Simulation summary

At the PBEsol level, TaLi2SbO6 (R3, #146) shows a computed smallest direct gap of 3.678 eV.

According to PBE, Co10NiCu (P3m1) (remark: doubtful) has a formation energy of 0.02 eV per atom.